First-principles data

Calculations on Cu9O2 (P-4m2) with DFT (r2SCAN) yield a mass density of 7.49 g/cm³, a formation energy with respect to competing phases of 110 meV per atom, a cohesive energy of 3.87 eV atom⁻¹ and a DOS at the Fermi level of 0.29 per eV per atom.
Calculations on Y8Bi5Sn3Te24 (Cm) with r2SCAN+rVV10 yield a mass density of 6.27 g/cm³, a formation energy with respect to competing phases of 60 meV per atom, a cohesive energy of 3.86 eV atom⁻¹ and a DOS at the Fermi level of 0.26 per eV per atom.
Calculations on CsTaW3S8 (P-6m2) with r2SCAN+rVV10 yield a mass density of 5.81 g/cm³ and a cohesive energy of 5.63 eV atom⁻¹.
With DFT (PBEsol), we obtain for Cs2Rb2Ge4Ta2O15 (C2) a mass density of 5.13 g/cm³ and a formation energy with respect to competing phases of 42 meV per atom.
Calculations on Cu12Hg5BeIn12S30 (P1) with r2SCANh yield a mass density of 5.26 g/cm³ and a formation energy with respect to competing phases of 19 meV per atom.
Calculations on Mg12GeAs3N4 (Im-3m) with DFT (r2SCAN) yield a mass density of 3.58 g/cm³, a formation energy with respect to competing phases of 39 meV per atom, a cohesive energy of 3.39 eV atom⁻¹ and a DOS at the Fermi level of 0.31 per eV per atom.
Calculations on Ba2SrCaF8 (I4/mmm) with SCAN yield a mass density of 4.51 g/cm³.
Calculations on LiSr8Co14RuO32 (Pm) with r2SCAN+U yield a mass density of 5.69 g/cm³.